Calculated properties

At the rigid-ion Morse (force field) level, cubic perovskite barium metastannate (+1% uniaxial strain along [001]) shows an elastic strain energy of 0.909 meV/atom and a uniaxial normal stress (compression negative) of 2.049 GPa.

At the PET-OMat-S (machine-learned potential) level, cubic lanthanum aluminium oxide [Pm-3m, no. 221] (+3% biaxial strain in the (110) plane, other dimensions held) shows an elastic strain energy of 27.14 meV/atom and a mean in-plane normal stress in the tension-positive convention of 12.21 GPa.

According to GGA-PBEsol, a 2D slab of carbon (-1.5% biaxial strain in its plane) has an elastic strain energy of 16.33 meV/atom and an average in-plane stress (tensile positive) of -6.803 N/m.

At the PET-OMat-S (machine-learned potential) level, Al<sub>2</sub>Cu [P-3m1, no. 164] (-1% biaxial strain in the (0001) plane) shows an elastic strain energy of 1.508 meV/atom and a mean in-plane normal stress in the tension-positive convention of -1.653 GPa.

According to GFN1-xTB (tight binding), SnSi<sub>2</sub>Ge<sub>3</sub> [P3m1, no. 156] (-0.5% uniaxial strain along [0001]) has an elastic strain energy of 0.206 meV/atom and a uniaxial normal stress (compression negative) of -0.538 GPa.

At the PET-OMAD-S (machine-learned potential) level, MgScGaO<sub>4</sub> [R3m, no. 160] (+1.6% biaxial strain in the (0001) plane) shows an elastic strain energy of 4.879 meV/atom and a mean in-plane normal stress in the tension-positive convention of 4.246 GPa.

At the Tersoff (force field) level, ordered Ge<sub>0.25</sub>Si<sub>0.75</sub> [R3m, no. 160] (-2% biaxial strain in the (0001) plane) shows an elastic strain energy of 11.01 meV/atom and a mean in-plane normal stress in the tension-positive convention of -4.372 GPa.

According to GGA-PBE, ordered Mg<sub>0.5</sub>Zn<sub>0.5</sub>O [P-4m2, no. 115] (+2.4% biaxial strain in the (100) plane) has an elastic strain energy of 9.203 meV/atom and a mean in-plane normal stress in the tension-positive convention of 5.123 GPa.

According to SevenNet-0 (machine-learned potential), V2TaNbO8 [C222] (-4.5% biaxial strain in the (001) plane, other dimensions held) has an elastic strain energy of 55.94 meV/atom and a mean in-plane normal stress in the tension-positive convention of -17.11 GPa.

According to GGA-PBEsol, TiO2 [Fd-3m] (-2.25% biaxial strain in the (110) plane, other dimensions held) has an elastic strain energy of 16.85 meV/atom and a mean in-plane normal stress in the tension-positive convention of -4.929 GPa.

At the GGA-PBE level, ordered In<sub>0.75</sub>Al<sub>0.25</sub>P [Cm, no. 8] (-1.6% uniaxial strain along [001]) shows an elastic strain energy of 1.981 meV/atom and a uniaxial normal stress (compression negative) of -1.477 GPa.

At the LDA level, InGa<sub>2</sub>Sb<sub>3</sub> [I-4m2, no. 119] (+2.4% biaxial strain in the (100) plane) shows an elastic strain energy of 10.74 meV/atom and a mean in-plane normal stress in the tension-positive convention of 2.422 GPa.

At the LDA level, CdHg3Se4 [P-43m] (-0.5% biaxial strain in the (001) plane) shows an elastic strain energy of 0.148 meV/atom and a mean in-plane normal stress in the tension-positive convention of -0.186 GPa.

According to PET-MAD-S 1.6 (machine-learned potential), ordered Sn<sub>0.5</sub>GeSi<sub>1.5</sub>N<sub>4</sub> [Pm, no. 6] (-2.4% biaxial strain in the (010) plane) has an elastic strain energy of 16.87 meV/atom and a mean in-plane normal stress in the tension-positive convention of -9.603 GPa.

According to PET-OMAD-S (machine-learned potential), ordered Sc<sub>0.8</sub>Al<sub>0.2</sub>N [R-3m, no. 166] (-1.2% biaxial strain in the (0001) plane) has an elastic strain energy of 4.837 meV/atom and a mean in-plane normal stress in the tension-positive convention of -6.227 GPa.

At the GGA-PBEsol level, TaNbP2 [Pc] (+1.5% biaxial strain in the (001) plane) shows an elastic strain energy of 8.064 meV/atom and a mean in-plane normal stress in the tension-positive convention of 5.768 GPa.